Q: What does HSE06-D3(BJ)//r2SCAN+rVV10 with a CCSD(T) cluster correction give for the etch step (*O)2SiF2 + HF(g) + HF(g) → (*O)SiF3 + *OH + HF(g) (HF breaking the Si-O back bond, with a second HF as the proton's relay) on amorphous SiO2 with a surface F coverage of 4.1 nm⁻² (at the silicon atom that originally has 1.56 and 1.58 Å Si-F bonds and 1.60 and 1.61 Å Si-O bonds, losing the 1.61 Å bond, 1.45 nm² per cell) (remark: not checked against measurements; a lower adsorbed state, with the proton already passed, may exist; one patch of a glass that a learned potential made; one site of one small amorphous model; the surface is metastable, as it has a lower form)?
A: The co-adsorption energy of both molecules before reaction (negative if bound) is -0.60 eV.